FeSr2LiN2 (space group P42/mmc, tetragonal) was studied in r2SCAN meta-GGA, where its maximum atomic magnetic moment μ_max equals 2.52 μB, its saturation magnetization equals 0.32 T, its Fermi-level spin polarization magnitude equals 21 % and its energy of the lowest non-ferromagnetic order relative to the ferromagnetic state equals 4 meV per magnetic atom.

Within r2SCAN meta-GGA, the Al2GaAg (10-17) surface (space group R-3m, rhombohedral) is found to have a surface energy σ of 0.73 J/m².

Within PBEsol+DMFT at 600 K with a fixed double counting, Mn4Hg (space group I4/m) (double counting: fixed, bands: pbesol, kelvin: 600) is found to have a DMFT magnetic-ion character of the band-edge states (lesser of the two edge values, 0 if there is no gap or a broad band defines it) of 0.00 % and a DMFT lasting moment m averaged over the Mn sites of 3.57 μB.

CoMo (space group P4/mmm, tetragonal) (double counting: fixed, bands: r2scan, kelvin: 600) was studied in r2SCAN+DMFT at 600 K with a fixed double counting, where its DMFT magnetic-ion character of the band-edge states (lesser of the two edge values, 0 if there is no gap or a broad band defines it) equals 0.00 %.

AlCr2Ti2C3 MAX phase was studied in DFT (PBEsol), where its density ρ equals 5.22 g/cm^3, its formation energy with respect to competing phases equals 4 meV per atom and its DOS at E_F equals 0.52 per eV per atom.

the Bi2MnHf6 (10-10) surface (space group P-62m, hexagonal) was studied in r2SCAN meta-GGA, where its work function Φ equals 3.81 eV.

Within r2SCAN meta-GGA, AlIr4Fe2Mg (space group I41/amd, tetragonal) is found to have a V/N of 13.7 Å³/atom.

Sr2YAlO5 (space group P21/c) was studied in r2SCAN meta-GGA, where its E_form equals -3.37 eV atom⁻¹.

YAl4N5 (space group Pmn21) was studied in r2SCAN meta-GGA, where its E_form equals -1.65 eV atom⁻¹.

Within r2SCAN meta-GGA, Be2Zn3O5 (space group Pna21, orthorhombic) is found to have a density ρ of 5.14 g/cm^3, a formation energy with respect to competing phases of 28 meV per atom and a cohesive energy of 4.77 eV atom⁻¹.

Within r2SCAN+rVV10, ZnB4Sb3 (space group P-1, triclinic) is found to have a density ρ of 5.48 g/cm^3, a formation energy with respect to competing phases of 47 meV per atom, a cohesive energy of 4.38 eV atom⁻¹ and a DOS at E_F of 0.09 per eV per atom.

Mo13Ti3 (space group Amm2, orthorhombic) was studied in PBEsol+DMFT at 600 K with a fixed double counting, paramagnetic, where its DMFT spectral gap in the paramagnetic state equals 0.0 eV, its DMFT quasiparticle mass enhancement m*/m_b equals 1.10, its γ_DMFT per f.u. equals 24.0 mJ/(mol K²), its largest DMFT instantaneous on-site magnetic moment (z component) equals 1.75 μB and its largest PM-state long-lived site magnetic moment along one axis calculated with DMFT equals 0.10 μB.

Within r2SCAN+rVV10, Zr2WO7 (space group P21/c) is found to have a net spin moment of 0.00 μ_B/atom.

VCsF3 (space group R3m, rhombohedral) was studied in r2SCAN+U, where its V/N equals 16.3 Å³/atom.

WV2O8 (space group Cm, monoclinic) was studied in r2SCAN meta-GGA, where its V/N equals 13.0 Å³/atom.

Within r2SCAN+rVV10, NaAlO2 (space group I-42d) is found to have a ΔE (α-NaFeO2 type − this phase) of -6 meV per atom.

Within a photovoltaic cell's simulation (drift-diffusion, with HSE06's gap and AMSET on r2SCAN's bands), Cs3BiTe3 (space group P213) (light: 520, lifetime: 1, gap: HSE06, bands: semilocal) is found to have a PCE under a 520 nm laser of 41.9 %, an open-circuit voltage under 520 nm laser illumination of 1.33 V, a short-circuit current density J_sc normalized to laser irradiance at 520 nm of 390 mA/W and a fill factor (FF) under a 520 nm laser of 81 %.

Sn2MgSb2 (space group Cmc21, orthorhombic) was studied in r2SCAN+rVV10, where its net spin moment equals 0.00 μ_B/atom.

Within r2SCAN+rVV10, InAg3I4 (space group Cm, monoclinic) (spin-restricted) is found to have a computed direct band gap of 2.16 eV.

the LiAgSn2F10·2H2O (1-11) surface (space group P1, triclinic) was studied in r2SCAN meta-GGA (remark: perhaps lowered by a distortion), where its surface energy σ equals 0.26 J/m².

Within r2SCAN+rVV10, SrB2O3(OH)2 (space group Cm) is found to have a density ρ of 3.21 g/cm^3, a formation energy with respect to competing phases of 44 meV per atom and a cohesive energy of 5.73 eV atom⁻¹.

Ti5Ge2 (space group Pnma, orthorhombic) (spin-restricted) was studied in r2SCAN+rVV10, where its density ρ equals 5.57 g/cm^3, its cohesive energy equals 5.21 eV atom⁻¹ and its DOS at E_F equals 0.649 per eV per atom.

Within r2SCAN meta-GGA, MgFe2Ni3Sb3 (space group Imm2) is found to have a μ₀M (noncollinearity allowed) of 0.50 T and a ΔE = E(FM) − E(lowest order, noncollinear included) of 4 meV per magnetic atom.

the CoZr3 (010) surface (space group Cmcm, orthorhombic) (spin-restricted) was studied in DFT (PBEsol), where its work function Φ equals 4.00 eV.